First-principles data

Crystal  Case  Method  Remark  Shortest Cu-N distance across the interface [Å]  Shortest Cu-Ti distance across the interface [Å]
coincidence interface of Cu(001) with TiN(001)  13:9 heterointerface supercell, azimuthal angle 33.7°, misfit strain of 1.5% and 1.5% accommodated in TiN  r²SCAN  an idealized interface  1.99  2.67